Simulation summary

Compound  Space group  System  Method  Remark  Surface energy [J/m2]
RbHgBr3 (rubidium mercury bromide)  C2/m  (001) surface, 5.1-Å-thick slab  DFT (r2SCAN)  -  0.08
YZr3C2S2  P3m1  (11-20) surface, 3.4 Å film  DFT-PBEsol  -  1.78
Ir-Cu-Al compound IrCuAl2  Cmme  (110) surface, 4.3-Å-thick slab  DFT-PBEsol  -  1.81
tetragonal GeP(110)  I4mm  10.0-Å-thick slab  PET-MAD-S 1.6 (machine-learned potential)  -  0.54
Ag2SiTe3(010)  Imm2  19.4-Å-thick slab  PET-OMat-S (machine-learned potential)  -  0.13
Ag2CdSiS4  I-42m  (100) surface, 13.8 Å film  hybrid DFT (HSE06)  -  0.65
IrB (iridium boride)  P4/nmm  (100) surface, 4.3-Å-thick slab  DFT (r2SCAN)  -  2.43
Fe-Al compound Fe2Al  P-3m1  (0001) surface, 5.1-Å-thick slab  hybrid DFT (HSE06)  doubtful: it includes the strain energy of another functional's geometry  2.57
Cd4BeSSe4(11-20)  R3m  8.2-Å-thick slab  DFT (r2SCAN)  -  0.28
Ga4N3As(010)  Cm  8.4-Å-thick slab  HSEsol  doubtful: it includes the strain energy of another functional's geometry  0.62
stannite SnFeCu2S4(100)  -  8.1-Å-thick slab  DFT-PBEsol  not the ground state  0.81
MoCr  Pm-3m  (110) surface, 12.7 Å film  vdW-DF-cx  doubtful: it includes the strain energy of another functional's geometry  3.41
SrHN(001)  Cmcm  13.6-Å-thick slab  hybrid DFT (HSE06)  -  0.31
Ca2Cu2PAs  P-6m2  (11-20) surface, 8.1 Å film  hybrid DFT (HSE06)  doubtful: it includes the strain energy of another functional's geometry  1.04
HgTl2GeTe4(100)  I-42m  8.3-Å-thick slab  N12  doubtful: it includes the strain energy of another functional's geometry  0.09
CoPt2Ge4 (cobalt platinum germanide)  C2/m  (110) surface, 9.5-Å-thick slab  vdW-DF3-opt2  doubtful: it includes the strain energy of another functional's geometry  1.35